Calculated properties

[r2SCAN+rVV10] KNaPtTe₂ [C2/m, #12]: calculated smallest direct band-gap energy Eg,dir = 1.19 eV